DFT results

NiZn3 (space group P63/mmc) by r²SCAN → bare Drude plasma energy 7.42 eV, minimum unscreened plasma energy over polarizations 6.94 eV, lowest plasmon energy ħω_pl 12.53 eV, plasmonic quality factor −ε_1/ε_2 at 633 nm 0.60, absorptance averaged over the solar spectrum in the opaque limit 31 %, luminous transmittance T_lum for a 10 nm thin film 44 %